First-principles data

| Compound | Case | Theory | Remark | Ga 2p3/2 core-electron binding energy (CEBE) from the adsorbate-free substrate's vacuum level on a scale anchored to one measured line [eV] |
|---|---|---|---|---|
| amorphous InGaZnO4 with 6.9 OH per nm² | surface Ga atom (bonded to 4 O, and to N of the adsorbate; 1.0 Å below the adsorbate-free surface's top heavy atom) beside intact adsorbed SiH3(NMe2), coverage 0.86 per nm² | r2SCAN ΔSCF on r2SCAN+rVV10 geometries | its lab check passed, but had no case like this; one small patch, and a learned potential made the glass; the surface is metastable, as it has a lower form; partly dissociated, with a bond stretched by over 18%; its calibration, in a metal, may not carry over | 1121.92 |